Computed values

silicon(IV) oxide (P3<sub>1</sub>21), α-quartz structure, in compression along [0001], other stresses relaxed; r2SCAN meta-GGA (remark: not checked against measurements; in r2SCAN an instability sets in before the peak); ideal compressive strength (first peak of the true stress): 16.2 GPa; engineering compressive strain at the peak stress: 19 %; ratio of the ideal strength to the Young's modulus: 0.155
moly disilicide (I4/mmm), C11b structure, in compression along [110], other stresses relaxed; r2SCAN meta-GGA (remark: not checked against measurements; in r2SCAN an instability sets in before the peak); ideal compressive strength (first peak of the true stress): 94.7 GPa; engineering compressive strain at the peak stress: 18 %; ratio of the ideal strength to the Young's modulus: 0.211
Ru (P63/mmc), in compression along [10-10], other stresses relaxed; GGA-PBEsol (remark: not checked against measurements; in r2SCAN an instability sets in before the peak); ideal compressive strength (first peak of the true stress): 69.2 GPa; engineering compressive strain at the peak stress: 12 %